With HISS+SOC, we obtain for a SrMgPdAg(112̄0) slab (R3m, no. 160) (film 11.5 angstroms in thickness) a DOS near EF (about ±0.2 eV) of 0.399 states/eV per atom.
With PBEsol, we obtain for SmAgPb (P6₃mc, no. 186) (remark: doubtful) a DOS near EF (about ±0.2 eV) of 3.396 states/eV per atom.
With r2SCAN+SOC, we obtain for an ordered Ba₁.₅Ca₀.₅Mg(101) slab (P4/mmm, no. 123) (film 8.2 angstroms in thickness) a DOS near EF (about ±0.2 eV) of 1.119 states/eV per atom.
Calculations on an ordered NbW₀.₅Mo₀.₅(110) slab (Fm3̄m, no. 225) (film 4.5 angstroms in thickness) with r2SCAN yield a DOS near EF (about ±0.2 eV) of 1.428 states/eV per atom.